| compound | space group | case | theory | remark | result |
|---|---|---|---|---|---|
| tetragonal Sr2TaSnO6 | P4/mmm, #123 | at a pressure of 10 GPa | PBEsol | - | DOS near EF (about ±0.2 eV) 0.233 states/eV per atom |
| cubic TaZrMo4 | F-43m, #216 | at a pressure of 10 GPa | PBEsol | - | DOS near EF (about ±0.2 eV) 0.653 states/eV per atom |
| hexagonal InS | P63mc, #186 | - | SCAN | doubtful | DOS near EF (about ±0.2 eV) 0.482 states/eV per atom; average vF 5.406 10⁵ m/s |
| B1 SiC | - | - | LAK | - | DOS near EF (about ±0.2 eV) 0.090 states/eV per atom |
| MgY4ScRh2 | R-3m | - | PBE | - | DOS near EF (about ±0.2 eV) 0.908 states/eV per atom |
| ZrNb3Si4 | Pm | at 2 GPa | r2SCAN | - | DOS near EF (about ±0.2 eV) 0.478 states/eV per atom |
| LiPtCd2 | Fm-3m | - | WC | - | DOS near EF (about ±0.2 eV) 0.316 states/eV per atom; average vF 10.55 10⁵ m/s |
| C40 NbSi2 | - | under uniaxial strain of +1.5% in the [1-100] direction | r2SCAN | - | DOS near EF (about ±0.2 eV) 0.355 states/eV per atom |
| ReWS3Se | - | atomically thin sheet, with the lattice vectors of NbWS3Se | r2SCAN | - | DOS near EF (about ±0.2 eV) 0.502 states/eV per atom |
| NbV2In | Ama2 | -1.5% biaxial strain in the (001) plane | PBEsol | - | DOS near EF (about ±0.2 eV) 1.182 states/eV per atom |
| cubic Ni4N | Pm-3m, #221 | -0.5% isotropic strain within the (110) plane | r2SCAN | - | DOS near EF (about ±0.2 eV) 1.274 states/eV per atom; spin polarization ratio near the Fermi energy -65.08 %; maximum atom-resolved spin moment 0.761 Bohr magnetons |
| RhCu3 | R-3m | on the lattice of NiCu3 | r2SCAN | - | DOS near EF (about ±0.2 eV) 0.608 states/eV per atom; average vF 4.679 10⁵ m/s |